First-principles data

[TASK on r2SCAN geometries] F-43m phase of BAs with Mg-for-B substitution at 6.25% of the B positions (doping level 2.3×10²¹ cm⁻³), neutral dopants on a regular lattice, r2SCAN cell of the dopant-free crystal, SOC off (remark: the same calculation in HSE06 missed its lab check; the mass is rough, as the band is strongly mixed): optical effective mass of holes m*_opt = 0.395 m_0, bare plasma frequency ω_p = 2.82 eV